At the DFT-r2SCAN level, a chlorine atom occupying a carbon lattice site in tetragonal C1 N1 Zr2 in P4/mmm (1 of 8 replaced) shows a length of lattice vector a of 3.316 Å, a cell parameter along the c axis of 4.688 Å, a ⟨d⟩ from the doped site to its 6 NNs of 2.542 Å and a ΔV_atom/V_atom of 2.665 %.

At the DFT (LDA) level, C substituting for N (next to 4 Nb and 2 Ta) in TaNbN2 in Pmm2 (12.5% C) shows a length of lattice vector a of 2.845 Å, a b of 2.927 Å, a cell parameter along the c axis of 5.074 Å, a ⟨d⟩ from the doped site to its 6 NNs of 2.205 Å and a ΔV_atom/V_atom of 0.562 %.